First-principles data

- As DB (neighbors: 2 Ga, 1 In) with H added, close to the interface between Al2O3 and In0.5Ga0.5As(110), 0.6 Å deep in In0.5Ga0.5As, from interface 1 at its top (110) face bordering Al2O3: r²SCAN (remark: one site in one model; one charge is only metastable; a lower structure may be missing; the carrier is trapped on other atoms nearby; the same calculation in HSE06 missed its lab check) (+1/0) charge transition level above the VBM of In0.5Ga0.5As -0.24 eV